Computed values

HSE06 gives a (11-20) film of Ca₂Mg₂Cu (approximately 8 Å thick, indexed in the ordered unit cell, with Sr on the outermost Ca sites) a density of electronic states g(E) within roughly 0.2 eV on either side of the Fermi level of 0.711 states/eV per atom.

vdW-DF2 gives a (110) film of AgIn₅ (approximately 9 Å thick, with Ga on the outermost In sites) a density of electronic states g(E) within roughly 0.2 eV on either side of the Fermi level of 0.409 states/eV per atom.

PBEsol predicts that the (010) surface of Sc₂IrCoGa₄ (space group Amm2, orthorhombic) (d_slab = 4.1 Å) has a density of electronic states g(E) within roughly 0.2 eV on either side of the Fermi level of 0.904 states/eV per atom.

r²SCAN gives the (110) surface of Zr₄Al (space group I4/m, tetragonal) (d_slab = 5.0 Å) a density of electronic states g(E) within roughly 0.2 eV on either side of the Fermi level of 1.321 states/eV per atom.

r2SCAN+SOC predicts that the (110) surface of Nb₃Cr (space group Fm3̄m, cubic) (d_slab = 4.5 Å) has a density of electronic states g(E) within roughly 0.2 eV on either side of the Fermi level of 1.481 states/eV per atom.

PBEsol gives the (100) surface of NbRuAu (space group Cmcm, orthorhombic) (d_slab = 7.6 Å) a density of electronic states g(E) within roughly 0.2 eV on either side of the Fermi level of 0.921 states/eV per atom.

PBEsol gives the (112̄0) surface of ScZrN₂ (space group R3̄m, rhombohedral) (d_slab = 8.0 Å) (remark: doubtful) a density of electronic states g(E) within roughly 0.2 eV on either side of the Fermi level of 0.295 states/eV per atom.

HISS predicts that FePt₄Pd (space group P4/mmm, tetragonal) has a density of electronic states g(E) within roughly 0.2 eV on either side of the Fermi level of 0.377 states/eV per atom, a spin polarisation in the vicinity of the Fermi level of -26.75 % and a maximum spin magnetic moment on a single atom of 3.405 Bohr magnetons.

r²SCAN predicts that the (110) surface of Y₂CoZn (space group Fm3̄m, cubic) (d_slab = 7.2 Å) has a density of electronic states g(E) within roughly 0.2 eV on either side of the Fermi level of 0.839 states/eV per atom.

PBEsol gives the (110) surface of YScAgCu (space group P4mm) (4.8 Å film) a density of electronic states g(E) within roughly 0.2 eV on either side of the Fermi level of 1.130 states/eV per atom.

r2SCAN+SOC gives the (001) surface of Ca₈Y (space group I4/mmm, tetragonal) (d_slab = 10.9 Å) (remark: doubtful) a density of electronic states g(E) within roughly 0.2 eV on either side of the Fermi level of 1.170 states/eV per atom.

LDA predicts that Y₃ScIr₄ (space group P4/mmm, tetragonal) (remark: doubtful) has a density of electronic states g(E) within roughly 0.2 eV on either side of the Fermi level of 0.352 states/eV per atom.

PBEsol gives the (112̄0) surface of Hf₂ZrNbN₄ (space group R3̄m, rhombohedral) (d_slab = 6.3 Å) a density of electronic states g(E) within roughly 0.2 eV on either side of the Fermi level of 0.473 states/eV per atom.

BEEF-vdW predicts that the (110) surface of PdCuZnAl (space group F4̄3m, cubic) (d_slab = 4.2 Å) (remark: doubtful: the k-mesh, or the interpolation on it, may be too coarse) has a density of electronic states g(E) within roughly 0.2 eV on either side of the Fermi level of 0.550 states/eV per atom.

PBEsol gives the (0001) surface of Ga₃Bi (space group P6₃/mmc, hexagonal) (d_slab = 9.2 Å) (remark: doubtful) a density of electronic states g(E) within roughly 0.2 eV on either side of the Fermi level of 0.389 states/eV per atom.

vdW-DF-C09 predicts that CoCu₈ (space group I4/mmm, tetragonal) has a density of electronic states g(E) within roughly 0.2 eV on either side of the Fermi level of 0.726 states/eV per atom, a spin polarisation in the vicinity of the Fermi level of -57.29 % and a maximum spin magnetic moment on a single atom of 1.151 Bohr magnetons.

BEEF-vdW predicts that the (001) surface of Sr₃Cu₂Sn₄ (space group C2/m, monoclinic) (d_slab = 9.1 Å) has a density of electronic states g(E) within roughly 0.2 eV on either side of the Fermi level of 0.395 states/eV per atom.

PBEsol gives the (112̄0) surface of K₂MgCoH₆ (space group P3̄m1, trigonal) (d_slab = 11.5 Å) a density of electronic states g(E) within roughly 0.2 eV on either side of the Fermi level of 0.307 states/eV per atom.

HSE12s gives a (001) film of PtPd₈Sn₂ (thickness t ≈ 12 Å (ordered-cell indices)) a density of electronic states g(E) within roughly 0.2 eV on either side of the Fermi level of 0.315 states/eV per atom.

TASK predicts that a (101) film of ScAgAs2 (about 11 Å thick (on the ordered crystal's own axes)) has a density of electronic states g(E) within roughly 0.2 eV on either side of the Fermi level of 0.352 states/eV per atom.

PBEsol predicts that the (110) surface of Ta3Mn (space group P4/mmm) (6.6 Å film) has a density of electronic states g(E) within roughly 0.2 eV on either side of the Fermi level of 1.288 states/eV per atom.

PBEsol predicts that ordered Cd₀.₈Hg₀.₂O (space group C2/m, monoclinic) has a density of electronic states g(E) within roughly 0.2 eV on either side of the Fermi level of 0.291 states/eV per atom, a shear modulus (VRH average) of 34.25 GPa, a VRH-averaged elastic modulus E of 95.13 GPa, an isotropic Poisson ratio (VRH) of 0.389, an isotropic aggregate VP of 4.519 km/s and a transverse elastic wave velocity in the polycrystal of 1.927 km/s.

r²SCAN gives the (0001) surface of Pt₈Ag (space group P3̄1m, trigonal) (d_slab = 13.6 Å) (remark: doubtful) a density of electronic states g(E) within roughly 0.2 eV on either side of the Fermi level of 1.479 states/eV per atom.

EV93 gives the (101) surface of BaRuPF (space group P4/nmm, tetragonal) (d_slab = 11.2 Å) a density of electronic states g(E) within roughly 0.2 eV on either side of the Fermi level of 0.316 states/eV per atom.